Calculated properties

delafossite CoO2Pt, chlorine incorporated on the oxygen sublattice, on 1 of 14 sublattice sites by r²SCAN => substitutional energy 4.1 eV
Pt8S7Se (P1) by PET-OMat-S (machine-learned potential) => compression modulus 138 GPa
TiCo2NiSi2 (P21/m), neutral C interstitial, 24-atom cell by TASK => electronic DOS in a window of about ±0.4 eV centered on the Fermi energy 0.522 states/eV per atom
CoCu2Ni2(0001) surface (P-3m1), 10.2 Å thick by r²SCAN => net magnetization 0.6 μB per atom